Computed values

tetragonal strontium titanium manganese oxide (Sr2TiMnO6) [#123], shear strain of +4.5% between the [110] and [001] directions by PET-OMat-S (machine-learned potential) (remark: not the ground state) => energy relative to the unstrained cell 7.962 meV/atom, shear stress 4.734 GPa